Simulation summary

With HSE06, we obtain for ZrTi2Co3Cu6 (space group Fmmm) an electronic DOS in a window of about ±0.4 eV centered on the Fermi energy of 0.274 states/eV per atom and a mixing enthalpy with respect to I4/mmm ZrCoCu₂ and I4/mmm TiCoCu₂ of 7.103 meV atom⁻¹.

With BEEF-vdW, we obtain for Mg5Au4Ge (space group P4/mmm) (remark: doubtful) an electronic DOS in a window of about ±0.4 eV centered on the Fermi energy of 0.271 states/eV per atom.

Calculations on the point defect Au_Pd (site 2 of 3) in Pd₃RhHf₄ (space group Pm) (sublattice concentration 1/12) with PBEsol yield an electronic DOS in a window of about ±0.4 eV centered on the Fermi energy of 0.766 states/eV per atom.

Calculations on Ni₇Co₂Fe₃ (space group Pm) with PBEsol yield an electronic DOS in a window of about ±0.4 eV centered on the Fermi energy of 0.820 states/eV per atom, a spin polarization near the Fermi level of -47.58 % and a maximum atom-resolved spin moment of 2.782 Bohr magnetons.